Relaxed structures from a DFT study of these cases:
- a Si vacancy with added 4 H near the interface of amorphous SiO2 on amorphous InGaZnO4
- a Si vacancy near the interface of amorphous SiO2 on amorphous InGaZnO4

They can include metastable forms and reference structures, such as a clean host or a free molecule. Learned potentials proposed many of the starting structures, and made any amorphous part.

A periodic cell (Ga20H4In20O150Si34Zn20), relaxed in r2SCAN:
248
Lattice="11 0 0 0 11 0 0 0 26.3236" pbc="T T T"
O 6.915 4.566 0.031
O 4.412 7.284 0.045
Si 9.404 10.143 0.033
O 4.843 10.309 0.006
O 7.718 10.03 0.157
O 9.872 0.613 0.335
O 6.762 1.91 0.464
Zn 0.544 5.777 0.53
Zn 8.863 2.142 0.624
O 1.625 7.473 0.592
O 2.192 2.501 0.719
O 4.69 3.795 0.667
Ga 6.332 0.161 0.751
O 2.218 10.448 0.876
O 9.661 6.053 0.953
O 6.824 7.526 1.122
O 10.146 9.113 1.081
In 5.625 5.818 1.254
In 8.823 7.647 1.822
Zn 2.931 3.916 1.947
Ga 0.949 8.762 1.932
O 9 3.305 2.129
In 1.913 1.047 2.233
O 1.016 4.749 2.184
O 6.009 10.741 2.491
O 4.055 5.411 2.692
Zn 4.547 9.398 2.729
Ga 10.629 3.649 2.854
O 2.669 8.504 2.897
O 5.865 2.767 3.144
O 10.9 7.564 3.13
O 0.722 10.299 3.171
O 0.383 2.034 3.265
O 6.69 5.569 3.295
Zn 7.778 2.651 3.43
O 3.494 10.954 3.437
O 3.061 2.579 3.484
O 8.161 8.634 3.499
Ga 5.314 4.412 3.729
Zn 0.73 5.941 3.845
Zn 3.545 6.989 3.781
Zn 7.474 10.364 3.781
O 8.521 0.945 4.134
In 5.064 1.145 4.098
Ga 2.202 9.888 4.228
Zn 6.762 7.309 4.266
O 5.059 8.213 4.276
O 10.307 4.586 4.475
In 10.591 0.64 4.607
In 9.781 8.172 4.85
O 2.286 6.162 5.002
Ga 2.537 2.195 5.211
O 6.285 10.858 5.308
O 7.281 3.155 5.395
O 1.674 0.568 5.47
O 4.753 4.642 5.466
O 8.242 6.896 5.46
In 8.314 4.914 5.589
O 2.463 9.018 5.771
O 9.985 9.987 5.753
O 4.242 1.894 5.953
Zn 5.198 9.28 6.02
O 10.101 1.941 6.235
Zn 10.887 3.746 6.226
O 0.025 7.136 6.223
In 7.948 1.223 6.282
O 1.867 3.547 6.338
Ga 3.124 4.994 6.313
Ga 1.787 7.516 6.548
Ga 5.602 3.471 6.711
O 6.254 8.025 7.109
O 9.596 4.867 7.285
In 2.075 10.514 7.354
O 6.225 1.862 7.508
O 6.788 4.787 7.464
O 2.845 6.348 7.499
O 4.232 10.183 7.503
Zn 9.947 9.922 7.694
Ga 4.611 0.974 7.76
Ga 10.102 6.626 7.758
O 4.067 3.962 7.922
O 7.949 10.703 7.914
Zn 10.489 1.768 8.228
Zn 5.785 6.489 8.169
O 9.175 8.164 8.213
Ga 7.453 8.893 8.153
O 1.528 8.642 8.271
O 0.31 0.042 8.417
O 2.836 1.322 8.368
O 8.62 2.234 8.412
Ga 2.465 3.128 8.501
Ga 7.907 3.934 8.726
O 0.622 3.282 8.88
O 0.367 6.183 9.034
Ga 7.168 1.136 9.251
O 4.386 7.684 9.321
In 2.304 7.025 9.473
O 5.292 0.625 9.577
Ga 10.76 4.635 9.826
In 4.742 9.652 9.834
O 6.72 3.003 9.926
O 8.917 5.015 9.862
O 6.837 8.903 9.897
O 6.197 5.715 9.963
Zn 0.874 9.642 10
Zn 4.984 3.98 10.121
O 3.095 3.184 10.342
O 2.776 10.242 10.679
O 3.414 5.781 10.809
O 7.861 0.547 10.899
In 2.844 1.233 10.947
Ga 4.926 6.857 10.944
O 10.283 10.266 10.875
Ga 7.795 5.968 11.111
O 1.365 8.034 11.188
In 8.348 9.492 11.22
O 9.591 2.57 11.47
O 0.384 4.954 11.555
Zn 2.344 4.453 11.675
O 8.976 7.357 11.677
Ga 10.342 0.911 11.756
In 7.532 2.495 11.85
O 4.526 8.575 11.895
O 1.065 1.581 12.009
O 5.277 3.617 12.168
O 6.364 6.85 12.162
In 0.08 6.944 12.426
O 7.872 4.581 12.471
Zn 9.989 4.041 12.699
In 2.62 8.904 12.745
O 6.083 1.258 12.928
O 3.519 1.711 12.998
Si 4.967 2.379 13.194
O 7.285 9.384 13.22
O 9.752 0.053 13.368
Ga 5.705 8.284 13.37
In 6.125 5.136 13.539
O 2.378 4.339 13.623
O 4.369 6.188 13.65
O 1.912 6.99 13.706
Zn 8.508 7.71 13.712
O 1.301 10.184 13.711
Zn 7.58 0.232 13.82
O 10.283 8.45 13.759
In 1.65 2.259 13.94
O 9.967 5.75 13.883
Si 10.752 9.965 14.092
O 8.133 2.057 14.242
O 10.671 2.931 14.232
Si 2.904 5.79 14.202
O 4.278 9.05 14.448
O 5.264 3.283 14.575
O 6.861 7.02 14.563
Si 9.337 2.636 15.127
H 4.869 3.258 15.468
Si 9.856 5.431 15.457
H 6.819 7.001 15.553
O 8.9 4.136 15.687
O 10.428 10.157 15.693
O 2.336 1.878 15.794
O 3.124 5.671 15.823
Si 4.278 9.598 15.978
O 5.502 10.669 16.08
O 0.295 5.181 16.161
O 9.188 6.732 16.234
O 9.756 1.661 16.363
H 9.844 7.372 16.54
O 2.933 10.351 16.466
O 7.957 10.803 16.491
Si 9.556 0.084 16.672
Si 2.558 0.864 16.994
O 4.63 8.39 16.996
O 4.496 3.74 17.07
O 6.626 6.683 17.12
Si 6.543 0.196 17.194
Si 3.517 5.046 17.238
O 6.316 1.797 17.37
H 7.545 6.69 17.412
Si 0.643 5.227 17.731
O 3.802 1.363 17.945
Si 5.363 7.314 17.939
O 1.288 0.826 17.992
Si 4.966 2.468 17.993
O 2.13 4.627 17.968
O 4.325 6.096 18.171
O 0.593 6.794 18.2
O 9.962 10.7 18.186
O 10.547 4.413 18.583
O 6.396 10.506 18.649
Si 0.049 0.606 18.987
O 5.936 8.009 19.293
O 10.218 1.935 19.361
O 5.299 2.982 19.477
O 2.585 7.989 19.498
Si 1.135 7.277 19.646
Si 10.38 3.443 19.867
Si 5.878 9.556 19.853
O 4.315 9.805 20.204
O 0.558 10.922 20.342
O 0.144 8.335 20.361
O 3.167 4.04 20.566
O 1.299 5.98 20.579
O 9.098 3.935 20.734
O 0.703 3.471 20.782
Si 4.731 3.762 20.767
Si 3.343 8.653 20.779
O 5.432 5.216 20.909
Si 1.787 4.573 21.187
O 6.677 9.811 21.218
Si 0.666 9.605 21.252
O 4.113 7.493 21.603
O 2.204 9.333 21.695
O 4.958 2.894 22.098
Si 5.106 6.306 22.066
Si 8.822 3.883 22.331
O 6.536 6.934 22.412
O 7.529 2.974 22.619
O 10.831 9.793 22.59
O 1.928 4.791 22.77
O 8.953 7.998 22.808
Si 6.763 10.319 22.783
O 6.075 0.768 22.988
O 10.174 3.353 23.026
O 8.575 5.366 22.98
O 8.356 10.569 23.006
Si 6.107 2.368 23.108
Si 7.912 6.842 23.221
O 4.429 5.508 23.323
Si 9.464 9.452 23.344
O 6.162 9.262 23.818
Si 2.991 5.039 23.958
O 5.773 2.867 24.605
Si 10.613 3.41 24.593
O 0.786 2.321 24.807
O 3.037 3.638 24.778
O 7.659 6.894 24.822
O 2.509 6.301 24.854
O 9.75 9.461 24.92
O 3.02 0.884 25.124
O 10.972 4.904 25.145
O 2.914 9.04 25.149
O 9.177 3.166 25.345
Si 2.288 2.332 25.43
In 8.741 5.24 25.677
In 6.237 8.427 25.667
Si 2.877 7.546 25.84
Si 3.226 10.458 25.925
Si 5.965 3.241 26.178

A periodic cell (Ga20H4In20O150Si34Zn20), relaxed in r2SCAN:
248
Lattice="11 0 0 0 11 0 0 0 26.3236" pbc="T T T"
O 4.783 10.308 0.036
O 6.913 4.559 0.095
O 7.657 9.985 0.137
Si 9.351 10.089 0.067
O 9.795 0.568 0.365
O 6.725 1.9 0.403
O 1.584 7.497 0.541
Zn 8.861 2.143 0.623
O 4.643 3.803 0.576
Zn 0.512 5.793 0.577
Ga 6.301 0.161 0.72
O 2.203 2.514 0.731
O 2.146 10.446 0.837
In 5.435 5.827 0.995
O 9.621 6.043 1.016
O 6.723 7.465 1.144
O 10.036 9.066 1.151
In 8.71 7.582 1.924
Ga 0.949 8.75 1.922
Zn 3.013 3.903 2.004
O 9.049 3.289 2.136
In 1.943 1.036 2.217
O 1.102 4.764 2.188
O 6.072 10.772 2.475
O 4.309 5.435 2.714
Zn 4.636 9.394 2.73
Ga 10.685 3.668 2.846
O 2.721 8.483 2.855
O 5.965 2.866 3.103
O 10.956 7.53 3.105
O 0.754 10.271 3.165
O 0.439 2.049 3.255
O 3.549 10.952 3.37
O 3.136 2.544 3.459
Zn 7.86 2.594 3.462
O 8.149 8.53 3.667
Ga 5.566 4.515 3.808
Zn 3.655 7.011 3.787
Zn 7.476 10.308 3.804
Zn 0.802 5.945 3.896
In 5.095 1.221 4.033
O 7.019 5.633 3.969
O 8.565 0.878 4.123
Ga 2.272 9.873 4.179
O 5.129 8.238 4.275
O 10.346 4.613 4.447
In 10.642 0.653 4.589
In 9.936 8.203 4.82
Zn 6.841 7.418 4.866
O 2.401 6.156 4.969
Ga 2.583 2.2 5.197
O 6.254 10.875 5.262
O 1.734 0.559 5.418
O 7.313 3.09 5.426
O 4.765 4.57 5.462
In 8.319 4.944 5.551
O 2.622 9.033 5.735
O 10.114 9.995 5.738
O 4.274 1.87 5.94
O 8.597 6.989 5.917
Zn 5.059 9.353 5.968
O 10.15 1.932 6.209
Zn 10.911 3.741 6.202
O 0.2 7.166 6.161
In 7.974 1.213 6.269
O 1.889 3.559 6.272
Ga 3.16 4.975 6.298
Ga 1.929 7.546 6.568
Ga 5.625 3.429 6.709
O 6.211 7.922 6.904
O 9.614 4.812 7.246
In 2.087 10.534 7.305
O 6.222 1.813 7.531
O 6.774 4.771 7.463
O 3.023 6.368 7.477
Ga 10.01 6.678 7.53
O 4.263 10.172 7.548
Zn 9.946 9.966 7.655
Ga 4.599 0.97 7.781
O 7.935 10.641 7.791
O 4.077 3.917 7.934
Ga 7.43 8.821 7.938
Zn 10.521 1.78 8.214
Zn 5.656 6.463 8.185
O 1.65 8.658 8.235
O 2.823 1.308 8.338
O 9.197 8.243 8.293
O 0.332 0.039 8.385
O 8.625 2.165 8.356
Ga 2.482 3.109 8.532
Ga 7.925 3.878 8.672
O 0.647 3.305 8.832
O 0.364 6.233 8.817
Ga 7.141 1.102 9.216
O 4.393 7.664 9.366
In 2.289 6.979 9.457
O 5.232 0.635 9.634
Ga 10.753 4.734 9.661
O 6.811 8.845 9.69
O 8.911 4.936 9.804
In 4.773 9.627 9.849
O 6.752 2.945 9.904
Zn 0.982 9.625 9.946
O 6.166 5.682 9.994
Zn 5.008 3.929 10.111
O 3.117 3.13 10.36
In 8.601 9.329 10.668
O 2.815 10.188 10.72
O 7.862 0.366 10.781
O 3.417 5.724 10.755
O 10.432 10.259 10.863
In 2.925 1.184 10.981
Ga 4.924 6.818 11.001
Ga 7.815 5.943 11.06
O 1.316 7.975 11.137
O 9.035 7.341 11.24
O 9.603 2.441 11.448
O 0.353 4.979 11.412
Zn 2.256 4.45 11.592
Ga 10.413 0.847 11.812
In 7.569 2.375 11.81
O 1.129 1.531 12.037
O 4.521 8.499 11.993
O 5.358 3.416 12.15
O 6.432 6.825 12.221
O 7.919 4.509 12.367
In 10.878 6.99 12.366
Zn 10.036 3.977 12.581
In 2.544 8.842 12.708
O 6.156 1.081 12.953
O 3.575 1.571 13.054
Si 5.037 2.212 13.22
O 9.642 0.012 13.36
In 6.173 4.969 13.444
H 7.951 8.774 13.432
O 2.397 4.312 13.543
O 4.356 6.134 13.451
O 1.875 6.958 13.647
Ga 5.478 7.9 13.565
O 9.949 8.404 13.623
O 1.135 10.027 13.677
O 10.12 5.596 13.795
Zn 7.639 0.211 13.934
In 1.7 2.274 13.936
O 7.222 9.138 13.984
Si 10.579 9.816 14.036
Si 2.893 5.778 14.096
O 8.123 2.105 14.241
O 10.693 2.845 14.157
O 5.303 3.173 14.56
O 4.187 8.886 14.596
O 6.579 6.574 14.791
Si 9.382 2.618 15.093
H 4.892 3.2 15.449
Si 9.995 5.398 15.364
Zn 7.899 8.017 15.555
O 9.043 4.121 15.7
O 3.25 5.692 15.69
H 6.276 6.491 15.713
O 10.229 9.989 15.652
O 2.274 2.069 15.85
Si 4.149 9.627 16.046
O 0.409 5.217 16.145
O 9.369 6.788 16.08
O 5.434 10.64 16.111
O 9.772 1.579 16.293
O 2.827 10.519 16.327
O 7.894 10.781 16.526
Si 9.511 0.026 16.651
H 9.907 7.127 16.813
Si 2.509 0.983 16.984
O 4.536 3.753 16.996
O 6.786 7.731 17.048
Si 3.7 5.162 17.129
Si 6.469 0.175 17.227
O 4.292 8.593 17.276
O 6.291 1.787 17.356
Si 0.764 5.261 17.713
O 3.771 1.424 17.939
O 4.738 6.144 17.878
Si 5.452 7.619 17.885
O 1.258 0.895 18.004
Si 4.961 2.505 17.963
O 2.323 4.893 17.956
O 0.51 6.805 18.223
O 9.97 10.666 18.152
O 10.748 4.313 18.528
O 6.301 10.551 18.707
Si 0.017 0.599 18.973
O 10.154 1.907 19.363
O 5.299 3.054 19.434
O 5.806 8.066 19.422
O 2.534 7.934 19.569
Si 1.065 7.256 19.684
Si 10.433 3.411 19.835
Si 5.788 9.613 19.93
O 4.226 9.859 20.313
O 0.527 10.893 20.316
O 0.077 8.312 20.404
O 3.161 4.076 20.545
O 1.188 5.917 20.569
Si 4.729 3.81 20.734
O 9.177 3.993 20.69
O 0.738 3.369 20.781
Si 3.282 8.656 20.829
O 5.405 5.27 20.905
Si 1.761 4.536 21.17
Si 0.601 9.602 21.264
O 6.628 9.901 21.267
O 4.046 7.514 21.684
O 2.121 9.315 21.739
O 4.975 2.921 22.05
Si 5.067 6.334 22.081
Si 8.842 3.918 22.277
O 7.554 2.985 22.529
O 6.488 6.966 22.453
O 10.755 9.842 22.59
O 1.894 4.766 22.75
O 8.909 8.018 22.832
Si 6.712 10.364 22.836
O 8.55 5.387 22.935
O 10.173 3.397 23.025
O 6.057 0.825 23.059
Si 6.128 2.425 23.066
O 8.3 10.581 23.111
Si 7.882 6.845 23.221
O 4.402 5.501 23.328
Si 9.423 9.464 23.383
O 6.069 9.303 23.841
Si 2.95 5.046 23.93
O 5.817 2.992 24.547
Si 10.58 3.431 24.599
O 0.749 2.345 24.843
O 2.996 3.663 24.777
O 2.429 6.33 24.779
O 7.63 6.874 24.831
O 9.748 9.424 24.956
O 2.998 0.91 25.122
O 2.853 9.082 25.093
O 10.923 4.924 25.18
O 9.139 3.171 25.338
Si 2.263 2.355 25.443
In 8.729 5.25 25.71
Si 2.795 7.582 25.748
In 6.231 8.436 25.658
Si 3.18 10.474 25.908
Si 5.963 3.247 26.141
O 4.347 7.304 26.235

A periodic cell (Ga20H4In20O150Si34Zn20), relaxed in r2SCAN:
248
Lattice="11 0 0 0 11 0 0 0 26.3236" pbc="T T T"
O 6.894 4.529 0.039
O 7.66 9.953 0.134
Si 9.357 10.062 0.056
O 4.792 10.299 0.056
O 9.792 0.545 0.341
O 6.751 1.88 0.44
Zn 8.892 2.132 0.64
O 4.649 3.757 0.607
Zn 0.504 5.785 0.581
O 1.594 7.487 0.556
Ga 6.325 0.137 0.737
O 2.187 2.508 0.755
O 2.159 10.433 0.87
In 5.434 5.804 0.956
O 9.608 6.045 0.997
O 6.704 7.457 1.144
O 10.05 9.055 1.152
In 8.701 7.578 1.919
Ga 0.976 8.746 1.936
Zn 3.035 3.9 2.011
In 1.985 1.025 2.248
O 9.108 3.279 2.152
O 1.13 4.77 2.195
O 6.112 10.759 2.5
O 4.353 5.436 2.709
Zn 4.689 9.379 2.768
Ga 10.745 3.652 2.865
O 2.781 8.476 2.871
O 6.024 2.862 3.119
O 10.993 7.534 3.119
O 0.792 10.248 3.214
O 0.491 2.036 3.296
O 3.595 10.946 3.405
O 3.184 2.545 3.467
Zn 7.919 2.588 3.481
O 8.194 8.552 3.658
Ga 5.635 4.53 3.783
Zn 3.719 7.005 3.799
Zn 7.536 10.328 3.824
O 7.095 5.638 3.932
Zn 0.846 5.962 3.915
In 5.152 1.219 4.046
O 8.623 0.885 4.153
Ga 2.325 9.847 4.202
O 5.191 8.231 4.33
O 10.426 4.597 4.475
In 10.692 0.651 4.646
In 9.979 8.25 4.828
Zn 6.919 7.421 4.864
O 2.459 6.159 4.976
Ga 2.647 2.197 5.205
O 6.327 10.895 5.299
O 7.392 3.105 5.434
O 1.786 0.571 5.453
O 4.852 4.616 5.45
In 8.418 4.94 5.508
O 2.666 9.031 5.771
O 10.092 10.021 5.813
O 4.342 1.886 5.945
O 8.647 6.973 5.868
Zn 5.165 9.36 6.011
O 0.237 7.178 6.149
O 10.181 1.964 6.231
In 8.024 1.21 6.319
O 1.984 3.562 6.307
Zn 10.987 3.758 6.254
Ga 3.244 5.01 6.286
Ga 1.946 7.561 6.622
Ga 5.722 3.471 6.688
O 6.324 7.995 6.987
O 9.661 4.827 7.273
In 2.176 10.552 7.332
O 6.316 1.897 7.547
O 6.869 4.799 7.466
O 2.975 6.329 7.526
Ga 10.042 6.699 7.524
O 4.333 10.224 7.555
Ga 4.72 1.02 7.783
Zn 10.009 9.963 7.769
O 4.189 3.972 7.91
O 7.978 10.698 7.938
Zn 5.823 6.455 8.121
Ga 7.495 8.877 8.107
Zn 10.591 1.795 8.206
O 9.235 8.23 8.267
O 1.703 8.674 8.263
O 0.428 0.083 8.374
O 2.933 1.361 8.369
O 8.708 2.178 8.44
Ga 2.549 3.181 8.427
Ga 8.011 3.9 8.683
O 0.707 3.341 8.755
O 0.391 6.289 8.83
Ga 7.264 1.123 9.344
O 4.434 7.705 9.272
In 2.329 6.994 9.513
O 5.384 0.656 9.618
Ga 10.815 4.746 9.629
In 4.766 9.69 9.81
O 8.973 4.935 9.86
O 6.838 8.897 9.855
O 6.834 2.997 9.969
O 6.266 5.75 9.965
Zn 1.006 9.632 9.964
Zn 5.101 3.96 10.092
O 3.17 3.241 10.266
O 2.837 10.254 10.625
O 10.348 10.228 10.672
In 2.871 1.263 10.8
Ga 5.096 6.981 10.855
O 8.035 0.489 10.991
O 3.525 5.916 10.991
Ga 7.867 5.925 11.107
In 8.522 9.321 11.073
O 1.404 8.029 11.191
O 0.586 5.017 11.288
O 9.053 7.311 11.288
O 9.711 2.613 11.399
Ga 10.271 0.866 11.54
Zn 2.428 4.385 11.646
O 1.06 1.475 11.841
In 7.7 2.644 11.904
O 4.547 8.63 11.929
O 5.141 3.697 12.134
O 6.364 6.896 12.254
In 10.935 6.956 12.314
O 7.768 4.657 12.501
H 3.826 6.036 12.455
Zn 10.714 3.777 12.595
O 6.124 1.358 12.792
In 2.586 8.858 12.785
O 3.532 1.643 12.889
Si 4.94 2.396 13.101
O 9.744 0.1 13.216
O 7.284 9.375 13.349
O 4.087 6.066 13.448
Ga 5.675 8.281 13.418
O 10.184 8.555 13.407
Zn 7.664 0.325 13.543
In 6.047 5.149 13.522
O 2.17 4.309 13.575
O 10.315 5.425 13.593
H 8.028 8.857 13.724
O 1.264 10.286 13.734
O 1.78 7.033 13.773
In 1.627 1.544 13.895
Si 10.656 9.953 13.968
O 8.196 2.104 14.092
O 10.848 2.635 14.221
Si 2.62 5.717 14.222
O 5.207 3.273 14.519
O 4.182 9.011 14.486
O 6.169 6.942 14.854
Si 9.427 2.583 15.018
Si 9.913 5.455 15.144
H 4.774 3.207 15.39
O 9.046 4.103 15.496
O 9.121 6.795 15.493
H 5.404 6.962 15.454
O 10.278 10.134 15.553
O 2.479 1.638 15.723
O 3.169 5.635 15.76
O 0.246 5.342 16.082
Si 4.23 9.486 16.055
O 5.411 10.597 16.133
O 9.639 1.608 16.303
Zn 7.665 6.679 16.457
O 7.87 10.726 16.544
Si 9.467 0.03 16.613
O 2.902 10.187 16.657
O 4.685 8.207 16.943
Si 2.577 0.761 17.047
O 4.411 3.719 17.078
Si 6.464 0.151 17.223
Si 3.382 4.989 17.231
O 6.255 1.763 17.357
Si 0.529 5.277 17.654
O 6.445 6.312 17.662
O 1.958 4.513 17.829
O 1.259 0.849 17.973
O 3.779 1.331 18.007
Si 4.926 2.461 17.998
Si 5.191 7.172 18.11
O 9.957 10.674 18.108
O 0.637 6.806 18.21
O 3.98 6.086 18.259
O 10.403 4.487 18.511
O 6.287 10.483 18.69
Si 10.992 0.614 18.93
O 10.163 1.961 19.262
O 5.62 8.038 19.422
O 5.303 3.017 19.461
Si 1.154 7.302 19.65
O 2.558 8.117 19.555
Si 10.285 3.475 19.774
Si 5.748 9.588 19.924
O 0.449 10.921 20.303
O 0.106 8.303 20.382
O 4.234 9.949 20.39
O 3.091 3.905 20.518
O 1.398 6.006 20.569
O 0.604 3.526 20.691
Si 4.675 3.782 20.732
O 9.029 3.912 20.712
O 5.238 5.296 20.871
Si 3.261 8.755 20.88
Si 1.749 4.543 21.127
Si 0.558 9.62 21.24
O 6.647 9.798 21.241
O 4.006 7.582 21.724
O 2.079 9.403 21.764
O 4.969 2.955 22.077
Si 4.991 6.353 22.078
Si 8.796 3.86 22.314
O 6.455 6.907 22.418
O 7.536 2.912 22.627
O 10.681 9.827 22.552
O 1.877 4.708 22.724
O 8.866 7.976 22.829
Si 6.666 10.306 22.805
O 5.986 0.765 22.967
O 10.159 3.371 23.027
O 8.508 5.338 22.97
Si 6.083 2.363 23.08
O 8.24 10.537 23.139
Si 7.834 6.804 23.214
O 4.351 5.516 23.333
Si 9.379 9.426 23.376
O 6.006 9.259 23.818
Si 2.898 5.044 23.922
O 5.748 2.861 24.582
Si 10.577 3.415 24.6
O 2.37 6.345 24.749
O 2.965 3.685 24.81
O 7.579 6.853 24.824
O 0.747 2.331 24.852
O 9.737 9.384 24.945
O 2.848 9.085 25.11
O 3 0.911 25.156
O 10.92 4.911 25.176
O 9.142 3.158 25.352
Si 2.254 2.356 25.465
In 6.21 8.425 25.649
In 8.722 5.239 25.691
Si 2.779 7.572 25.735
Si 3.185 10.47 25.931
Si 5.956 3.195 26.153
O 4.335 7.267 26.195

A periodic cell (Ga20H4In20O150Si34Zn20), relaxed in r2SCAN:
248
Lattice="11 0 0 0 11 0 0 0 26.3236" pbc="T T T"
O 6.878 4.549 0.045
O 4.773 10.306 0.036
O 7.641 9.967 0.129
Si 9.338 10.071 0.071
O 9.783 0.546 0.383
O 6.727 1.889 0.413
O 1.547 7.498 0.541
Zn 8.861 2.129 0.623
O 4.628 3.77 0.587
Zn 0.472 5.785 0.59
Ga 6.301 0.15 0.722
O 2.173 2.512 0.733
O 2.142 10.447 0.837
In 5.397 5.814 0.953
O 9.57 6.039 0.988
O 6.633 7.488 1.173
O 10.005 9.042 1.161
In 8.644 7.566 1.894
Ga 0.93 8.716 1.932
Zn 2.996 3.892 2
O 9.06 3.271 2.138
In 1.956 1.018 2.215
O 1.09 4.752 2.189
O 6.083 10.742 2.476
O 4.306 5.414 2.695
Zn 4.667 9.346 2.742
Ga 10.7 3.631 2.846
O 2.75 8.451 2.848
O 5.981 2.828 3.084
O 10.966 7.496 3.1
O 0.764 10.227 3.175
O 0.455 2.015 3.264
O 3.149 2.519 3.444
Zn 7.874 2.546 3.45
O 3.569 10.921 3.363
O 8.15 8.507 3.655
Ga 5.575 4.486 3.762
Zn 3.679 6.982 3.786
Zn 7.498 10.285 3.792
O 7.032 5.593 3.936
Zn 0.797 5.923 3.921
In 5.117 1.186 4.019
O 8.591 0.841 4.107
Ga 2.299 9.835 4.165
O 5.157 8.2 4.31
O 10.365 4.559 4.457
In 10.658 0.61 4.594
In 9.944 8.201 4.798
Zn 6.876 7.376 4.864
O 2.424 6.121 4.962
Ga 2.603 2.167 5.179
O 6.288 10.856 5.264
O 1.751 0.531 5.412
O 7.329 3.023 5.412
O 4.783 4.526 5.422
In 8.342 4.879 5.503
O 2.638 9.009 5.73
O 8.628 6.916 5.845
O 10.095 9.973 5.767
O 4.298 1.833 5.922
Zn 5.139 9.325 5.993
O 0.228 7.131 6.101
O 10.156 1.886 6.209
Zn 10.932 3.685 6.209
In 7.989 1.149 6.272
O 1.916 3.526 6.258
Ga 3.196 4.941 6.283
Ga 1.953 7.507 6.541
Ga 5.653 3.384 6.66
O 6.282 7.936 6.969
O 9.625 4.769 7.24
In 2.102 10.494 7.287
O 6.799 4.738 7.39
O 6.239 1.79 7.54
O 3.088 6.355 7.45
Ga 10.015 6.644 7.453
O 4.301 10.145 7.556
Zn 9.95 9.908 7.708
Ga 4.62 0.951 7.763
O 4.094 3.885 7.889
O 7.938 10.633 7.854
Zn 5.686 6.437 8.11
Ga 7.48 8.804 8.083
Zn 10.517 1.72 8.205
O 9.222 8.163 8.223
O 1.667 8.624 8.219
O 2.841 1.26 8.307
O 8.637 2.161 8.353
O 0.355 10.998 8.394
Ga 2.498 3.061 8.473
Ga 7.931 3.874 8.621
O 0.397 6.199 8.734
O 0.662 3.254 8.752
Ga 7.17 1.102 9.232
In 2.307 6.934 9.417
O 4.383 7.668 9.371
Ga 10.765 4.688 9.539
O 5.215 0.648 9.658
O 8.929 4.903 9.784
O 6.833 8.88 9.816
In 4.79 9.622 9.791
O 6.766 2.97 9.899
O 6.184 5.681 9.875
Zn 0.945 9.585 9.914
Zn 5.028 3.944 10.063
O 3.147 3.092 10.295
O 7.929 0.483 10.814
O 3.421 5.708 10.765
O 2.867 10.138 10.756
O 10.377 10.176 10.832
Ga 4.946 6.787 10.937
In 3.062 1.148 10.956
Ga 7.857 5.909 11.007
O 1.353 7.962 11.1
In 8.423 9.395 11.15
O 0.44 4.955 11.255
O 9.054 7.324 11.3
O 9.751 2.462 11.37
Zn 2.27 4.343 11.532
Ga 10.5 0.814 11.681
In 7.709 2.486 11.755
O 1.222 1.485 11.971
O 5.174 3.723 12.14
O 6.458 6.716 12.086
O 4.583 8.411 12.108
In 10.926 6.913 12.198
O 7.949 4.529 12.396
Zn 10.322 3.875 12.54
H 4.321 4.944 12.742
In 2.577 8.799 12.659
O 6.167 1.366 12.755
O 7.328 9.493 13.043
O 3.654 1.641 13.075
Si 5.056 2.446 13.143
Ga 6.1 8.178 13.232
O 9.806 0.016 13.267
O 4.278 5.697 13.397
O 2.209 4.217 13.529
Zn 7.66 0.257 13.623
O 10.356 5.502 13.63
O 1.955 6.934 13.609
In 6.427 5.175 13.671
O 10.295 8.405 13.736
O 1.299 10.12 13.707
In 1.723 2.092 13.947
O 8.183 2.033 14.13
Si 2.768 5.641 14.118
Si 10.743 9.958 14.077
O 10.753 2.756 14.183
H 4.136 10.391 14.189
O 5.451 3.299 14.544
H 9.837 7.882 14.48
O 3.986 9.518 14.589
O 6.343 7.028 14.667
Si 9.37 2.627 15.026
Si 9.943 5.473 15.183
H 5.013 3.324 15.42
O 8.942 4.182 15.429
O 9.281 6.893 15.534
O 10.323 10.186 15.641
O 3.138 5.641 15.697
O 2.419 1.812 15.818
O 0.246 5.245 16.119
Zn 7.569 7.074 16.142
Si 4.151 9.735 16.246
O 5.386 10.784 16.246
O 9.664 1.698 16.333
O 7.892 10.807 16.607
Si 9.495 0.12 16.662
O 4.585 8.376 16.944
O 2.852 10.419 16.904
O 4.524 3.829 17.016
Si 2.534 1.014 17.186
Si 3.459 5.076 17.171
Si 6.504 0.273 17.306
O 6.327 1.885 17.427
O 6.627 6.69 17.613
Si 0.598 5.288 17.681
O 2.061 4.589 17.837
Si 4.996 2.618 18.017
Si 5.251 7.333 18.032
O 1.229 1.156 18.121
O 3.789 1.56 18.084
O 10.004 10.779 18.148
O 4.111 6.17 18.154
O 0.682 6.837 18.188
O 10.48 4.503 18.546
O 6.296 10.599 18.759
Si 10.963 0.748 19.023
O 10.04 2.024 19.393
O 5.556 8.146 19.417
O 5.376 3.203 19.461
Si 1.163 7.345 19.643
O 2.583 8.134 19.584
Si 10.28 3.549 19.836
Si 5.729 9.667 19.959
O 0.115 8.367 20.346
O 4.216 10.034 20.434
O 0.448 10.998 20.351
O 3.102 3.974 20.504
O 1.357 6.036 20.563
O 0.622 3.535 20.721
Si 4.684 3.886 20.741
O 9.051 4.087 20.755
O 5.217 5.402 20.903
Si 3.263 8.811 20.904
Si 1.754 4.584 21.125
Si 0.548 9.665 21.243
O 6.64 9.831 21.272
O 4.008 7.668 21.786
O 2.063 9.443 21.774
O 4.97 3.019 22.063
Si 4.98 6.43 22.127
Si 8.791 3.929 22.344
O 6.453 6.958 22.468
O 7.535 2.962 22.597
O 10.662 9.849 22.55
O 1.888 4.753 22.717
Si 6.655 10.35 22.829
O 8.864 8.005 22.861
O 5.985 0.819 22.956
O 10.153 3.408 23.029
Si 6.082 2.415 23.061
O 8.487 5.37 23.084
O 8.229 10.569 23.173
Si 7.822 6.856 23.274
O 4.348 5.569 23.371
Si 9.372 9.46 23.396
O 5.977 9.316 23.841
Si 2.892 5.069 23.929
O 5.752 2.914 24.562
Si 10.569 3.416 24.603
O 0.738 2.329 24.833
O 2.954 3.695 24.792
O 2.336 6.354 24.757
O 7.563 6.917 24.879
O 9.749 9.421 24.958
O 2.998 0.923 25.127
O 2.826 9.092 25.091
O 10.911 4.906 25.19
O 9.127 3.15 25.339
Si 2.247 2.363 25.444
In 8.703 5.238 25.67
Si 2.743 7.587 25.732
In 6.158 8.455 25.664
Si 3.168 10.481 25.905
Si 5.941 3.217 26.14
O 4.295 7.281 26.203
